{"formula": "a bilayer of MoSSe (Se-Mo-S from the bottom) on MoSSe (S-Mo-Se from the bottom) sliding from AbA BcB to AbA CaC stacking", "case": "at -2% biaxial strain, sites lettered from the bottom, anions in capitals", "xc": "rev-vdW-DF2", "remark": "the same calculation in r2SCAN+rVV10 missed its lab check; sensitive to the choice of valence shells", "FK-model width of a shear domain boundary [nm]": 4.36}
{"formula": "an antiparallel bilayer of CaI2 sliding from AbC AcB to AbC BaC stacking", "case": "sites lettered from the bottom, anions in capitals", "xc": "DFT (LDA)", "remark": "the same calculation in r2SCAN+rVV10 missed its lab check", "FK-model width of a shear domain boundary [nm]": 2.80}
{"formula": "parallel GaS homobilayer undergoing a sliding-induced stacking transition from AbbA BccB to AbbA CaaC", "case": "under a vertical pressure of 1 GPa, sites lettered from the bottom, anions in capitals", "xc": "DFT (LDA)", "remark": "the same calculation in r2SCAN+rVV10 missed its lab check", "FK-model width of a shear domain boundary [nm]": 3.38}
{"formula": "bilayer of BiTeI (Te-Bi-I from the bottom) on BiTeI (I-Bi-Te from the bottom) sliding from AcB CaB to AcB AbC stacking", "case": "sites lettered from the bottom, anions in capitals", "xc": "DFT (LDA)", "remark": "the same calculation in r2SCAN+rVV10 missed its lab check", "FK-model width of a shear domain boundary [nm]": 2.08}
{"formula": "AbbA BccB → AbbA CaaC sliding transition in GaSe-type In₂SSe bilayers with S faces at the interface (Se-In-In-S below, S-In-In-Se above)", "case": "sites lettered from the bottom, anions in capitals", "xc": "optB86b-vdW", "remark": "the same calculation in r2SCAN+rVV10 missed its lab check; sensitive to the choice of valence shells", "FK-model width of a shear domain boundary [nm]": 3.08}
{"formula": "an antiparallel bilayer of CdBr2 sliding from AbC AcB to AbC BaC stacking", "case": "sites lettered from the bottom, anions in capitals", "xc": "r²SCAN+rVV10", "remark": "this method missed its lab check", "FK-model width of a shear domain boundary [nm]": 2.95}
{"formula": "In₂S₃ bilayer of the α-In₂Se₃ type, fourfold faces on the outside, going from AbBcA BaCcB to AbBcA CbAaC stacking by sliding", "case": "at +4% biaxial strain, sites lettered from the bottom, anions in capitals", "xc": "optB86b-vdW", "remark": "the same calculation in r2SCAN+rVV10 missed its lab check", "FK-model width of a shear domain boundary [nm]": 2.70}